PBEsol on HSE06 geometries run on wurtzite GaN in P63mc, B on Ga's site next to Be on Ga's site, charge 0, spin 1/2, about Cs symmetry, nucleus: Ga with 4 N at 1.95 Å, 4.5 Å from the atom with the most spin, mean of 2 alike finished: ⁶⁹Ga nuclear quadrupole coupling eQV_zz/h = 1.98 MHz, spin density integrated over the atom's Voronoi cell = 0.001 electrons
DD-PBE0 on HSE06 geometries run on beta-gallium(III) oxide, rhenium-for-gallium substitution (Re_Ga), charge +3, spin 1/2, on the Ga site with 6 O at a mean 2.00 Å, about Cs symmetry, nucleus: Ga with 4 O at 1.81 to 1.92 Å, 3.42 Å from the atom with the most spin, mean of 2 alike finished: ⁶⁹Ga nuclear quadrupole coupling eQV_zz/h = 37.3 MHz, spin density integrated over the atom's Voronoi cell = 0.007 electrons
r²SCAN on HSE06 geometries run on α-aluminum oxide, complex formed by a gallium-for-aluminum substitution and a gallium-for-aluminum substitution (Ga_Al–Ga_Al), charge +1, spin 1/2, about C1 symmetry, nucleus: Ga with 6 O at 1.87 to 2.15 Å, part of the defect, 2.15 Å from the atom with the most spin finished: ⁶⁹Ga nuclear quadrupole coupling eQV_zz/h = 17.0 MHz, spin density integrated over the atom's Voronoi cell = -0.003 electrons
r²SCAN on HSE06 geometries run on monoclinic zirconium dioxide in P21/c, complex formed by a nitrogen-for-oxygen substitution and a gallium-for-zirconium substitution (N_O–Ga_Zr), charge +3, spin 1/2, on the O site with 3 Zr at a mean 2.09 Å, about C1 symmetry, nucleus: Ga with 4 O at 1.86 to 1.97 Å and 1 N at 1.94 Å, part of the defect, 1.94 Å from the atom with the most spin finished: ⁶⁹Ga nuclear quadrupole coupling eQV_zz/h = 29.8 MHz, spin density integrated over the atom's Voronoi cell = 0.015 electrons
r²SCAN on HSE06 geometries run on aluminum nitride, complex formed by a gallium-for-aluminum substitution and a calcium-for-aluminum substitution (Ga_Al–Ca_Al), charge +1, spin 1, about C1 symmetry, nucleus: Ga with 4 N at 1.92 to 1.95 Å, part of the defect, 1.95 Å from the atom with the most spin finished: ⁶⁹Ga nuclear quadrupole coupling eQV_zz/h = 19.4 MHz, spin density integrated over the atom's Voronoi cell = -0.006 electrons
r²SCAN on HSE06 geometries run on 4H-silicon carbide, complex formed by a carbon vacancy and a gallium-for-silicon substitution (V_C–Ga_Si), 4H polytype, charge 0, spin 1/2, on the hexagonal site of Si and the quasi-cubic site of C, about Cs symmetry, nucleus: Ga with 3 C at 1.98 to 2.00 Å, part of the defect, 3.11 Å from the atom with the most spin finished: ⁶⁹Ga nuclear quadrupole coupling eQV_zz/h = 75.3 MHz, spin density integrated over the atom's Voronoi cell = 0.011 electrons
r²SCAN on HSE06 geometries run on tetragonal rutile tin dioxide, complex formed by a nitrogen-for-oxygen substitution and a gallium-for-tin substitution (N_O–Ga_Sn), charge -1, spin 1/2, about C2v symmetry, nucleus: Ga with 5 O at 1.98 to 2.04 Å and 1 N at 2.03 Å, part of the defect, 2.03 Å from the atom with the most spin (remark: the sign means little, as η is near 1) finished: ⁶⁹Ga nuclear quadrupole coupling eQV_zz/h = 16.9 MHz
PBEsol on HSE06 geometries run on InGaZnO4 in P2/m, vanadium (V, which isn't a vacancy) on Ga's site, Ga and Zn ordered in rows, charge 0, spin 1, about Cs symmetry, nucleus: Ga with 5 O at 1.87 to 2.15 Å, 3.09 Å from the atom with the most spin finished: ⁶⁹Ga nuclear quadrupole coupling eQV_zz/h = 7.16 MHz, spin density integrated over the atom's Voronoi cell = 0.013 electrons